Q: What does r2SCAN+rVV10 give for C11H12Cl2 (space group P-1, No. 2)?
A: The average electron effective mass is 2.70 m0.

Task: estimate the r²SCAN result for MgPd3Al2 (space group P4/mmm).
Answer: bare conduction-electron plasma energy E_p 7.19 eV, minimum principal-axis bare plasma energy ħω_p,min 6.24 eV, lowest plasmon energy 16.72 eV, localized surface plasmon resonance quality factor −ε_1/ε_2 at 633 nm 2.3, solar absorptance of an opaque sample 25 % and luminous transmittance of a 10 nm thick film 59 %

Task: estimate the r2SCAN+rVV10 result for Sr4BiSbN (space group Cmcm, No. 63).
Answer: antimony 5p occupation number per atom 4.8, centre of gravity of the occupied Sb 5p states with respect to the Fermi energy -0.83 eV, nitrogen 2p occupation number per atom 4.7 and centre of gravity of the occupied N 2p states with respect to the Fermi energy -1.00 eV

Q: What does r²SCAN give for MgPdPt2B (space group P4/mmm, No. 123) (remark: elastically unstable)?
A: The ρ is 12.1 g cm⁻³.

Q: What does r2SCAN+rVV10 give for C14H16N2O8Zn (space group P-1, No. 2)?
A: The H–O nearest-neighbor distance is 0.98 Å, the H–C nearest-neighbor distance is 1.08 Å, the C–O nearest-neighbor distance is 1.25 Å, the N–O nearest-neighbor distance is 1.32 Å, the d_NN(C–C) is 1.37 Å and the Zn–O nearest-neighbor distance is 2.03 Å.

Task: estimate the r²SCAN result for Sc2Rh3Ge5 (space group Cmc21, No. 36).
Answer: ħω_p 3.47 eV, RMS Fermi velocity 4.68 ×10⁵ m/s, ρλ 20.3 ×10⁻¹⁶ Ω m², minimum plasma frequency 1.57 eV, highest plasma frequency ω_p in any direction 5.15 eV and resistivity–mean free path product along the best axis 9.58 ×10⁻¹⁶ Ω m²

Task: estimate the r2SCAN+rVV10 result for RbLaSe2 (space group P63/mmc, No. 194).
Answer: avg. Bader vol. (Rb) 29.1 Å3, avg. Bader vol. (La) 22.5 Å3 and avg. Bader vol. (Se) 41.0 Å3

Q: What does r²SCAN give for MgPdSi (space group P21/c, No. 14)?
A: The worst-axis resistivity scaling figure of merit ρ_0 × λ is 23.9 ×10⁻¹⁶ Ω m².

Task: estimate the r²SCAN result for Rb2NaHoF6 (space group Fm-3m).
Answer: C11 83.5 GPa, C12 20.8 GPa and C44 19.3 GPa

Task: estimate the r²SCAN result for Li4AuTl3 (space group P4/mmm).
Answer: imaginary dielectric function ε_2 (interband only) at 0.5 eV 107, imaginary dielectric function ε_2 (interband only) at 0.75 eV 44, imaginary dielectric function ε_2 (interband only) at 1 eV 34, imaginary dielectric function ε_2 (interband only) at 1.25 eV 18, imaginary dielectric function ε_2 (interband only) at 1.5 eV 13 and imaginary dielectric function ε_2 (interband only) at 2 eV 9.4

Q: What does r²SCAN give for Mo3Rh2Ir3 (space group Immm, No. 71)?
A: The imaginary dielectric function ε_2 (interband only) at 0.5 eV is 105, the imaginary dielectric function ε_2 (interband only) at 0.75 eV is 78, the imaginary dielectric function ε_2 (interband only) at 1 eV is 65, the imaginary dielectric function ε_2 (interband only) at 1.25 eV is 61, the imaginary dielectric function ε_2 (interband only) at 1.5 eV is 61 and the imaginary dielectric function ε_2 (interband only) at 2 eV is 48.

Q: What does r²SCAN give for Ag4Au8Sb (space group Pmm2, No. 25)?
A: The ħω_p is 6.08 eV, the RMS Fermi velocity is 9.61 ×10⁵ m/s, the ρλ is 13.6 ×10⁻¹⁶ Ω m², the minimum plasma frequency is 4.64 eV, the highest plasma frequency ω_p in any direction is 7.23 eV and the resistivity–mean free path product along the best axis is 9.38 ×10⁻¹⁶ Ω m².

Q: What does r2SCAN+U give for TlCaUCl6 (space group P-31c, No. 163)?
A: The conduction-band density-of-states effective mass is 3.7 m0, the 300 K effective density of conduction-band states N_C is 1.8e+20 cm⁻³, the energy of the next same-spin conduction band above the lowest conduction band is 0.00 eV, the energy separation to the opposite-spin conduction band minimum is 0.33 eV, the density of states effective mass of holes is 35 m0 and the effective valence band density of states (300 K) is 5.2e+21 cm⁻³.

Task: estimate the r²SCAN result for Sc2NiAs2 (space group P63/mmc, No. 194).
Answer: calculated E_g 0.0 eV

Q: What does r²SCAN give for Sc2PtIn8 (space group P4/mmm, No. 123)?
A: The imaginary dielectric function ε_2 (interband only) at 3 eV is 16 and the imaginary dielectric function ε_2 (interband only) at 5 eV is 5.5.

Q: What does r²SCAN give for lanthanum phosphate (space group I41/a, No. 88)?
A: The mean net atomic charge of La from Bader analysis is 2.32 e, the mean net atomic charge of P from Bader analysis is 3.88 e and the mean net atomic charge of O from Bader analysis is -1.55 e.